formula  symmetry  case  functional  mean EB(Au 4f7/2) with the core hole included [eV]  ΔEB of Au 4f7/2 (max − min over sites) [eV]
Sc₃ZrAu₄  Im-3m  element: Au  r2SCAN, with a core hole  84.78  0.00